Simulation summary

At the WC level, a sheet of ZrSeTe (+2% uniaxial strain in its plane, at right angles to a shortest lattice vector) shows a D(E) averaged from about 0.2 eV below to about 0.2 eV above E$_{F}$ of 0.246 states/eV per atom.
At the DFT (PBE) level, cubic SrNbO$_{3}$ shows a D(E) averaged from about 0.2 eV below to about 0.2 eV above E$_{F}$ of 0.250 states/eV per atom, a G$_{VRH}$ of 84.87 GPa, an isotropic Young's modulus in the Voigt–Reuss–Hill (VRH) scheme of 219.0 GPa, a c$_{11}$ of 345.4 GPa, a c$_{12}$ of 88.32 GPa and a c$_{44}$ of 63.90 GPa.